## bixbyite yttrium sesquioxide, aluminum–aluminum complex (Al_Y–Al_Y), charge +1, spin 1/2, on the Y site with 6 O at a mean 2.28 Å and the Y site with 6 O at a mean 2.28 Å, about C1 symmetry, nucleus: Al with 5 O at 1.85 to 1.97 Å, part of the defect, 1.97 Å from the atom with the most spin
DD-PBE0 on HSE06 geometries results
remark: a lower, rearranged state exists
aluminum-27 nuclear quadrupole coupling eQV_zz/h: 3.22 MHz
N↑ − N↓ in the atom's Voronoi cell: -0.010 electrons

## Ruddlesden-Popper Sr5Ti4O13 with 4 Sr replaced by Ba per 2 formula units, lowest arrangement found, stress-free, space group Fmm2, the ideal Ruddlesden-Popper cell's axes a ≤ b, single domain at 0 K and fixed strain
LDA results
remark: the same calculation in r2SCAN+rVV10 missed its lab check; a very soft mode makes the permittivity uncertain along one axis; functionals disagree on how polar it is; the cell is polar, so this may be a frozen ferroelectric's response
lowest eigenvalue of ε(0): 50.3
principal static dielectric constant ε_2 (ε_1 ≤ ε_2 ≤ ε_3): 443
largest principal static dielectric constant: 570

## amorphous InGaO_x (In/Ga = 1/5), Ga atom (bonded to 4 O; 2.88 Å from the defect) at an O vacancy holding two H (charge +2; as one H on metal and a hydroxyl; the missing O was bonded to 3 Ga; nearest metals Ga at 1.9 Å, Ga at 2.2 Å, Ga at 2.3 Å, In at 3.5 Å and Ga at 3.7 Å)
r²SCAN results
remark: such values missed their lab check; a learned potential made the glass
gallium-71 quadrupolar coupling C_Q: -15.2 MHz
quadrupole asymmetry parameter η: 0.18

## penetration of atomic carbon into the aluminum-terminated (100) surface of NiAl, 1.5 C atoms/nm², from its most stable site on the surface to that up to 2.15 Å deep
r2SCAN+rVV10 on rescaled rev-vdW-DF2 geometries results
remark: not checked against measurements; the saddle leads to a state with a displaced host atom
E_a (overall, without ZPE): 2.49 eV

## clean Mo(110), band of the bend of CH bonded to two C and two Mo (mixed with the C-C stretch of CH bonded to two C and Mo; C-C stretch of CH bonded to two C and two Mo; the 2nd highest in wavenumber of 7 such; one mode per cell) at the reacting site after the step RuCp2 → Ru(C5H5)* + C5H5*, 1.1 nm² cell
rev-vdW-DF2 results
remark: not checked against measurements; the product may have lower forms
IR intensity per cell with the field normal to the surface: 0.0 km/mol

## amorphous Al3O3N with one added Mo atom, Fermi level at mid-gap
PBEsol on r2SCAN geometries results
remark: not checked against measurements; a learned potential made the glass; a higher charge may be more stable
most stable charge state: 2 e

## vitreous Hf2Si2O5N2, reaction Si-O + HBr → Si-Br + H-O of one molecule with one Si-O bond, at one 1.64 Å bond picked for a low transition state, with the attacked Si bonded to 4 O, and the leaving O to 2 Si at an angle of 135° to the bond
r2SCAN+rVV10 results
remark: a learned potential made the glass; other bonds change too; the molecule splits at another bond first
ZPE correction to the reaction energy (from the gas-phase molecule and pristine glass): 0.14 eV

## amorphous InZnO_x (In/Zn = 2/1), In atom (neighbours O at 2.09, 2.11, 2.16, 2.20 and 2.25 Å; nearest metal In at 3.20 Å; 3.62 Å from the defect) at an O vacancy with one H 3.6 Å away (charge 0; as H on metal; the missing O was bonded to 3 In; the metals nearest to the vacant site are In at 2.0 Å, In at 2.0 Å, In at 2.7 Å, In at 3.4 Å and In at 3.5 Å)
r²SCAN results
remark: a learned potential made the glass; it may ionize in a larger cell; this form is never the stable one in HSE06
s-like net spin within the atom's PAW radius: 0.002 electrons
spin-up minus spin-down p occupancy of the atom's PAW sphere: 0.001 electrons
d-orbital spin population in the atom's PAW sphere: 0.001 electrons

## shorted metal-ferroelectric-metal structure of Pca2_1 Hf0.5Zr0.5O2(001) with Ti-terminated TiN(111) as top and bottom electrodes, 8 cation planes thick, ordered alloy, rock-salt TiN strained to fit the film, abrupt single-domain model, polarization counted from cubic fluorite, with Ta in place of the metal of the electrode's first plane at its top interface, polarized away from the top interface
spin-polarized r2SCAN+rVV10 on geometries relaxed without spin results
remark: the same calculation in HSE06 missed its lab check; the film became distorted at an interface
E_C − E_F at the interface that the polarisation points away from: 0.97 eV
electron Schottky barrier height with polarization pointing toward the interface: 0.38 eV
hole SBH at the interface on the tail side of the polarization vector: 3.60 eV
E_F − E_V at the interface that the polarisation points towards: 4.20 eV

## As on Ga's site with added H near the interface of Al2O3 on cation-terminated In0.5Ga0.5As(001), 0.6 Å into the In0.5Ga0.5As from interface 1, the upper cation-terminated (001) face of In0.5Ga0.5As against Al2O3
r²SCAN results
remark: one site in one model; one charge is only metastable; the passivant doesn't stay bonded at the defect; the same calculation in HSE06 missed its lab check
thermodynamic charge transition level ε(0/-1) referenced to the In0.5Ga0.5As valence band maximum: 0.73 eV

## α-cristobalite SiO2(101) with a single-silanol density of 4.9 nm⁻², band of the O-H stretch of OH bonded to Si (one mode per cell) at the reacting site before the step O-SiMe3* + ZnEt2 → O-ZnEt* + SiMe3Et (earlier: SiMe3(NMe2) binds at O-H and loses NMe2 as HNMe2), 1.6 nm² cell
r2SCAN+rVV10 results
remark: not checked against measurements
IR intensity per cell with the field normal to the surface: 31 km/mol

## cubic carbon [#227], substitutional nickel impurity, charge +2
PBEsol results
remark: from a small supercell, whose images affect the defect strongly
Ni–C distance to the 4 nearest C neighbors: 1.76 angstrom
Ni–C stretching force constant for the 4 nearest C neighbors: 21.2 eV/Å²

## the aqueous cleavage of the Si-O bond of Si(C(CH3)3)(OH)2-OSiH3 (a cluster model of a low-k film or a silane's monolayer) by water (helped by H3PO4), 3 further explicit waters, etchant at 1 mol/L, associative path
PBE0-D3(BJ)/SMD//B3LYP-D4 results
remark: this method missed its lab check
free energy of activation ΔG_act (25 °C, max. rise from reactants or any prior minimum): 118.4 kJ/mol
base-10 logarithm of the per-bond Eyring rate in s⁻¹ at 25 °C and an etchant concentration of 1 mol L⁻¹: -7.9

## a-InGaZnO4 surface at a coverage of 6.9 OH/nm², band of the antisymmetric C-H stretch of CH3 bonded to C (4 modes per cell) at the reacting site after the step O-AlMe(OiPr)* + H2O → O-Al(OH)(OiPr)* + CH4 (earlier: AlMe2(OiPr) monomer binds at O-H and loses Me as CH4), 1.2 nm² cell
r2SCAN+rVV10 results
remark: such values missed their lab check in r2SCAN+rVV10; one small patch, and a learned potential made the glass; the product may have lower forms
lower end of the band's harmonic frequency range: 3076 1/cm
max. harmonic freq. in the band: 3110 1/cm

## clean Cu(111), gain peak (mostly the C-O stretch of CO bonded to Mo; the highest in wavenumber of 3 such) in the infrared difference spectrum (after less before, reacting groups only, field normal to the surface, 20 cm-1 line width) of the step Mo(CO)6 → Mo(CO)5* + CO*, 0.9 nm² cell
r2SCAN+rVV10 results
remark: not checked against measurements; the product may have lower forms
IR intensity gained per cell (single-line equivalent at equal height): 670 km/mol

## tetragonal hafnium(IV) silicate [#141], substitutional antimony on the hafnium site, net spin 0 μB at charge +1 and 1 μB at charge 0
HISS results
remark: one charge is never the lowest (negative U); such barriers missed their lab check, and real ones can be far lower
non-radiative electron-capture barrier by Marcus theory, starting from charge state +1: 1.22 eV
classical thermal barrier for hole capture from the 1D configuration-coordinate model, starting charge state 0: 1.49 eV
Marcus barrier for hole capture in charge state 0: 1.07 eV